{"compound": "Co2AuSi2", "space_group": "P4/mbm", "method": "r2SCAN meta-GGA", "computed band-gap energy [eV]": 0.00}
{"compound": "MgSiPAs", "space_group": "I212121", "method": "BEEF-vdW", "speed of sound (shear waves, polycrystal) [km s⁻¹]": 3.356, "Debye temperature from elastic constants [K]": 393.9}
{"compound": "BVO4", "space_group": "I41/amd", "system": "same cell size and shape as BTaO4", "method": "DD-RSH-CAM", "computed smallest direct gap [eV]": 2.409}
{"compound": "Al5NAsP2Sb", "space_group": "Cm", "method": "DFT (PBEsol)", "cell volume per atom [Å³/atom]": 19.7}
{"compound": "BaCrNiAs2", "space_group": "I-4m2", "system": "at 16 GPa", "method": "r2SCAN meta-GGA", "remark": "without LO-TO splitting", "highest Γ-point phonon frequency [cm^-1]": 348}
{"compound": "InAl2P2Sb", "space_group": "Cm", "method": "MS-B86bl", "cell volume per atom [Å³/atom]": 25.2}
{"compound": "Sr3CaSb8", "space_group": "Cm", "method": "r2SCAN meta-GGA", "computed band-gap energy [eV]": 0.00}
{"compound": "AlInGaBAs4", "space_group": "Pm", "method": "DFT (PBEsol)", "remark": "doubtful: the gap is so narrow that the bands may be inverted", "hole effective mass m_h* harmonically averaged over directions [m0]": 0.092}
{"compound": "BaSr2La4O9", "space_group": "R3", "method": "DFT (PBEsol)", "Voigt–Reuss–Hill shear modulus [GPa]": 29.29, "polycrystalline Young's modulus (Hill) [GPa]": 79.79, "elastic constant C11 [GPa]": 149.7, "elastic constant C12 [GPa]": 83.80, "elastic constant C13 [GPa]": 60.07, "elastic constant C33 [GPa]": 160.2}
{"compound": "Na2AgCl3", "space_group": "Immm", "system": "biaxial ε_∥ = -1%, (001) plane", "method": "r2SCAN meta-GGA", "lowest zone-centre optic mode frequency (negative when imaginary) [cm^-1]": 64.12}
{"compound": "La2Sc3In2N7", "space_group": "R3m", "system": "same cell size and shape as Y2Sc3In2N7", "method": "DFT (PBEsol)", "lowest zone-centre optic mode frequency (negative when imaginary) [cm^-1]": 51.61}
{"compound": "Ca5SeS3Te", "space_group": "Cm", "method": "r2SCAN meta-GGA", "ε(0)": 12.5}
{"compound": "YPdCu2", "space_group": "Fm-3m", "method": "r2SCAN meta-GGA", "mean density of states in a window of roughly ±0.4 eV centred on E_F [states/eV per atom]": 0.501}
{"compound": "Cs2Na2ZrS3Se", "space_group": "P1", "method": "DFT (PBEsol)", "electron effective mass m* [m0]": 0.56}
{"compound": "YAg2GaS4", "space_group": "I-4", "method": "MS-B86bl", "cell volume per atom [Å³/atom]": 24.5}
{"compound": "NaCaLaCl6", "space_group": "P3", "method": "vdW-DF", "formation energy per atom [eV atom⁻¹]": -2.79}